{"compound": "orthorhombic CaLaRhAu", "space_group": "Amm2, orthorhombic", "method": "r²SCAN", "mean atomic volume [Å3/atom]": 24.4}
{"compound": "KAg2RhF6", "space_group": "R-3", "method": "r²SCAN", "occupation n_2p per F atom": 5.6, "mean energy of the filled fluorine 2p states measured from the valence band edge [eV]": -4.47}
{"compound": "orthorhombic La5B4N9", "space_group": "Pbcm, orthorhombic", "method": "r²SCAN shifted to the HSE06 gap", "calculated absorption threshold measured from the band-gap energy [eV]": 0.47, "photon energy at which the direct absorption coefficient reaches 10 μm⁻¹ [eV]": 3.36, "direct optical absorption coefficient α at λ = 589 nm [per μm]": 0.00, "ideal solar cell efficiency η (thickness L = 0.5 μm, direct absorption) [%]": 9.0}
{"compound": "orthorhombic perovskite BiInO3", "space_group": "Pna2_1, orthorhombic", "method": "r²SCAN", "average Bader charge of Bi [e]": 1.91, "average Bader charge of In [e]": 1.95, "average Bader charge of O [e]": -1.29}
{"compound": "Ag2Au3Ge", "space_group": "Cmmm", "method": "r²SCAN", "4d-projected local density of states at the Fermi level per eV per silver atom": 0.048, "5d-projected local density of states at the Fermi level per eV per gold atom": 0.088, "4s-projected local density of states at the Fermi level per eV per germanium atom": 0.14, "4p-projected local density of states at the Fermi level per eV per germanium atom": 0.42}
{"compound": "monoclinic RbTlCuCl5", "space_group": "C2/c, monoclinic", "method": "r²SCAN+U+rVV10", "occupation n_4p per Rb atom": 6.0, "mean energy of the filled rubidium 4p states measured from the valence band edge [eV]": -9.42, "occupation n_6s per Tl atom": 1.1, "mean energy of the filled thallium 6s states measured from the valence band edge [eV]": -6.51, "occupation n_6p per Tl atom": 1.3, "occupation n_3d per Cu atom": 9.8}
{"compound": "RbTiI3", "space_group": "P1", "method": "HSE06", "calculated direct band gap [eV]": 2.48, "calculated band gap with SOC [eV]": 2.44}
{"compound": "monoclinic Co3(P2O7)2", "space_group": "P2_1/c, monoclinic", "method": "r²SCAN+U", "average Bader charge of Co [e]": 1.73, "average Bader charge of P [e]": 3.88, "average Bader charge of O [e]": -1.48}
{"compound": "CaCd3O4", "space_group": "Cmmm", "method": "r²SCAN", "mh* (∥ b) [m_e]": 0.49, "effective hole mass along the crystallographic c axis [m_e]": 1.6, "m*h,a [m_e]": 1.6}
{"compound": "monoclinic MgIn3Ga2", "space_group": "C2/m, monoclinic", "method": "r²SCAN", "Drude plasma frequency [eV]": 6.03, "root-mean-square Fermi velocity [×10⁵ m/s]": 9.34, "product of resistivity and mean free path [×10⁻¹⁶ Ω m²]": 13.4, "lowest free-carrier plasma energy [eV]": 5.45, "plasma frequency along the direction where it is highest [eV]": 6.41, "figure of merit ρλ along the optimal transport axis [×10⁻¹⁶ Ω m²]": 12.1}
{"compound": "orthorhombic TiWTc", "space_group": "Cmcm, orthorhombic", "method": "r²SCAN", "unscreened plasma energy of the conduction electrons [eV]": 5.62, "lowest bare plasma energy over all polarisations [eV]": 4.25, "energy of the lowest plasmon mode [eV]": 11.10, "solar energy absorption of an opaque layer [%]": 41, "T_lum (film thickness 10 nm) [%]": 13, "width of the energy range where the principal components of Re ε differ in sign [eV]": 0.00}
{"compound": "Sr2Ni2Ir", "space_group": "C2/c", "method": "r²SCAN", "4d-projected local density of states at the Fermi level per eV per strontium atom": 0.21, "3d-projected local density of states at the Fermi level per eV per nickel atom": 0.54, "5d-projected local density of states at the Fermi level per eV per iridium atom": 0.62}
{"compound": "cubic ZnCoFe4O8", "space_group": "F-43m, cubic", "method": "r²SCAN+U", "VB effective density of states at room temperature [cm⁻³]": 3.6e+20, "spacing between the uppermost valence band and the next one of like spin [eV]": 0.00, "separation of the valence-band edges of the two spin channels [eV]": 0.80}
{"compound": "rhombohedral BaCu4P10", "space_group": "R3m, rhombohedral", "method": "r²SCAN", "average Bader charge of Ba [e]": 1.38, "average Bader charge of Cu [e]": 0.22, "average Bader charge of P [e]": -0.22}
{"compound": "Mg5Ag", "space_group": "P-62m", "method": "r²SCAN", "bulk modulus [GPa]": 48}
{"compound": "hexagonal SrPt3Sn2", "space_group": "P6/mmm, hexagonal", "method": "r²SCAN", "zz component of the Sr electric-field-gradient tensor in its principal axis system [×10²¹ V/m²]": 0.55, "ηQ(Sr)": 0.00, "magnitude of e²qQ/h at the Sr site [MHz]": 4.05, "highest Sr NQR frequency [MHz]": 0.675, "zz component of the Sn electric-field-gradient tensor in its principal axis system [×10²¹ V/m²]": -15.3, "ηQ(Sn)": 0.00}